Simulation summary

| compound | space group | case | method | remark | result |
|---|---|---|---|---|---|
| monoclinic hafnium oxide | P2_1/c | pair made of W incorporated on the Hf sublattice and a H interstitial defect, total spin moment of 1 μB in the 0 charge state and 2 μB in the -1 charge state | r2SCAN + one-dimensional multiphonon theory with HSE06 coupling | from an extrapolated curve; other routes probably dominate; such values missed their lab check badly, and real capture can be far faster | electron capture cross-section σn at 300 K via direct multiphonon emission, defect charge q = 0 before capture 3.7e-18 cm² |
| alpha-alumina | - | pair made of C incorporated on the O sublattice and a H interstitial defect, total spin moment of 0 μB in the +3 charge state and 1 μB in the +2 charge state, with a metastable structure in the +2 charge state | DD-r2SCAN + one-dimensional multiphonon theory with HSE06 coupling | it has rearranged away from the named sites; one charge is never the lowest (negative U); the carrier changes its orbital on the way; one vibration describes it poorly; other routes probably dominate; the repulsion is overstated; such values missed their lab check badly, and real capture can be far faster | direct nonradiative multiphonon hole capture cross section at T = 300 K, initial charge state +2 2.4e-23 cm² |
| silicon-I | - | pair made of C on a lattice site and S on a lattice site, total spin moment of 1 μB in the +1 charge state and 0 μB in the 0 charge state | HISS + one-dimensional multiphonon theory with HSE06 coupling | from an extrapolated curve; other routes probably dominate; such values missed their lab check badly, and real capture can be far faster | direct nonradiative multiphonon hole capture cross section at T = 300 K, initial charge state 0 2e-18 cm² |
| zincite (zinc oxide) | - | C incorporated on the O sublattice, total spin moment of 3 μB in the +1 charge state and 2 μB in the 0 charge state | r2SCAN + one-dimensional multiphonon theory with HSE06 coupling | one charge is never the lowest (negative U); from an extrapolated curve; other routes probably dominate; depends on where the coupling is taken; such values missed their lab check badly, and real capture can be far faster | electron capture cross-section σn at 300 K via direct multiphonon emission, defect charge q = +1 before capture 8.2e-17 cm² |